Calculated properties

LaScO3 (lanthanum scandium oxide) [P3m1] / PBE / hole eff. mass (directional harmonic avg.): 1.931 m₀
ordered In0.75Al0.25N [Pm], +2% uniaxial strain along [100] / PBEsol (remark: doubtful: the gap is so narrow that the bands may be inverted) / average electron effective mass: 0.05 m₀
Co3Te4 (cobalt telluride) [Fd-3m] / MACE-MPA-0 (machine-learned potential) (remark: without LO-TO splitting) / ω_max(Γ): 234 cm⁻¹
Mg2CdZn2O5 [Cm], R3m order with 40% unlike pairs / PBEsol+D3 / calculated energy band gap: 0.5 eV